Calculated properties

Crystal  Symmetry  Case  Theory  Mean distance from the doped site to its 10 nearest neighbours [Å]  Change in volume per atom [%]
AgCuIn<sub>4</sub> intermetallic  I422, #97  Mg-on-Ag substitution, x_Mg = 12.5%  r2SCAN  2.892  0.285
ordered PtGe<sub>0.5</sub>Si<sub>0.5</sub>  P2<sub>1</sub>/m, #11  Zn-on-Pt substitution (site 2 of 2), x_Zn = 25%  PBEsol  2.714  0.660